Q: What does r2SCAN meta-GGA give for GdZnAsO (space group P4/nmm, No. 129)?
A: The 4s orbital population per As atom (occupied states) is 1.7, the As 4s-band center vs. VBM (occupied states) is -10.85 eV, the 4p orbital population per As atom (occupied states) is 4.5, the As 4p-band center vs. VBM (occupied states) is -2.71 eV, the 2p orbital population per O atom (occupied states) is 4.8 and the O 2p-band center vs. VBM (occupied states) is -4.25 eV.

Task: estimate the HSE06 hybrid DFT result for Cs2DyNp3O12 (space group R-3m, No. 166) (remark: 4f levels left out).
Answer: calculated energy gap 0.00 eV

Q: What does r2SCAN meta-GGA give for CuZn3 (space group Pmmn, No. 59)?
A: The CIE 1976 lightness is 80, the CIELAB a* is -6, the b* is -9 and the metric chroma C*ab is 11.

Task: estimate the r²SCAN + SOC result for H9Si3N (space group P-1).
Answer: valence-band spin splitting Δv 0.00 meV, spin-splitting coefficient αVB 0.00 eV Å, conduction-band spin splitting 0.00 meV and conduction-band spin-splitting coefficient α 0.00 eV Å

Q: What does r2SCAN meta-GGA give for Ca3Cu2Ge4 (space group C2/m)?
A: The bare conduction-electron plasma energy Ep is 3.50 eV, the minimum unscreened plasma energy over polarizations is 2.17 eV, the lowest plasmon frequency is 14.19 eV, the solar absorptivity of the opaque material is 53 %, the T_lum (film thickness 10 nm) is 33 % and the spectral width of the hyperbolic regime is 0.00 eV.

Task: estimate the r2SCAN meta-GGA result for AcHSe (space group P6_3/mmc, No. 194).
Answer: bandgap (r2SCAN, SOC not included) 2.93 eV

Task: estimate the r²SCAN+rVV10 result for C14H15ClO2S (space group P-1, No. 2).
Answer: elastic constant C11 20.7 GPa, elastic constant C12 8.8 GPa, elastic constant C13 10.9 GPa, elastic constant C22 30.0 GPa, elastic constant C23 7.6 GPa and elastic constant C33 18.3 GPa

Q: What does r²SCAN+rVV10 give for C32H28N2S4 (space group P-1, No. 2)?
A: The Bader partial charge averaged over C sites is 0.02 e, the Bader partial charge averaged over H sites is 0.06 e, the Bader partial charge averaged over N sites is -1.29 e and the Bader partial charge averaged over S sites is 0.07 e.

Q: What does r2SCAN meta-GGA give for Mn2WAl (space group P4/mmm, No. 123)?
A: The ħω_p is 2.77 eV, the rms Fermi velocity ⟨v_F²⟩^(1/2) is 2.84 ×10⁵ m/s, the ρλ is 20.3 ×10⁻¹⁶ Ω m², the minimum plasma frequency is 2.75 eV, the largest principal value of ωp is 2.80 eV and the best-axis ρλ is 19.4 ×10⁻¹⁶ Ω m².

Task: estimate the r²SCAN+rVV10 shifted to the HSE06 gap result for K3BiPu2Te6 (space group C2/m, No. 12).
Answer: refractive index along c* at a wavelength of 589 nm 2.52, refractive index at 589 nm for light polarized along b 2.87 and index of refraction for a-polarized light (589 nm) 2.96

Q: What does r2SCAN meta-GGA give for BaZnIrO5 (space group C2/c, No. 15)?
A: The V/N is 13.9 Å³/atom.

Q: What does r2SCAN meta-GGA give for Sr2MgIn12 (space group P4/nbm)?
A: The Mg quadrupolar coupling magnitude is 1.52 MHz and the highest Mg NQR frequency is 0.457 MHz.

Q: What does r²SCAN+rVV10 give for LaPI (space group C2/m, No. 12)?
A: The in-plane electron effective mass is 1.1 m_0, the electron density-of-states effective mass is 1.8 m_0, the effective density of states in the conduction band at 300 K is 5.8e+19 per cm³, the energy distance from the lowest conduction band to the next is 0.30 eV, the mh is 1.8 m_0 and the mh* (∥ layers) is 1.2 m_0.

Q: What does r2SCAN meta-GGA give for TlCd2InF8 (space group P2/m, No. 10)?
A: The splitting of the top two valence bands is 1.91 eV.

Task: estimate the r²SCAN+rVV10 shifted to the HSE06 gap result for C14H14Cu2I2N4 (space group C2/c, No. 15).
Answer: calculated onset energy in excess of the band gap Eg 0.02 eV, direct absorption onset at α = 10 μm⁻¹ 2.19 eV, direct optical absorption coefficient α at λ = 589 nm 0.00 per μm and ideal solar cell efficiency η (thickness L = 0.5 μm, direct absorption) 20.0 %

Q: What does r²SCAN+rVV10 give for CaLa2O2 (space group I4/mmm, No. 139)?
A: The volume magnetization μ0M is 0.089 T and the spin polarization P at the Fermi energy is -1 %.

Q: What does r2SCAN meta-GGA give for Fe2B7 (space group Pbam, No. 55)?
A: The ρλ figure of merit along the worst transport axis is 82.3 ×10⁻¹⁶ Ω m².

Task: estimate the r²SCAN+rVV10 result for Ba5P3 (space group P6_3/mcm, No. 193).
Answer: interstitial electron count per f.u. 0.30

Q: What does r2SCAN meta-GGA give for La2Fe2Si2C (space group C2/m, No. 12)?
A: The shortest Fe–C distance is 1.81 Å, the shortest Fe–Si distance is 2.33 Å and the shortest La–C distance is 2.74 Å.

Task: estimate the r²SCAN+rVV10 result for Nd[B(OH)4](SO4)·2H2O (space group P21/m).
Answer: hole effective mass along the c axis 7.9 m_0 and hole effective mass along the b axis 19 m_0

Task: estimate the r2SCAN meta-GGA result for Sr3Sn5 (space group Cmcm, No. 63).
Answer: ρλ figure of merit along the worst transport axis 46.7 ×10⁻¹⁶ Ω m²

Q: What does r²SCAN+U give for MgNiF4 (space group I4_1md, No. 109)?
A: The modulus of rigidity is 48.8 GPa, the Young modulus is 128 GPa, the Poisson ratio (ν) is 0.31, the theoretical density is 4.00 g/cm3, the bulk modulus is 114 GPa and the universal anisotropic index is 1.7.

Task: estimate the r²SCAN+rVV10 shifted to the HSE06 gap result for C2H5ClN4 (space group P21/c).
Answer: nc(589 nm) 1.58, refractive index at 589 nm for light polarized along b 1.72 and refractive index n at 589 nm for polarisation normal to (100) 1.75

Task: estimate the r2SCAN meta-GGA result for B6C (space group R-3m, No. 166).
Answer: Bader partial charge averaged over B sites 0.30 e and Bader partial charge averaged over C sites -1.79 e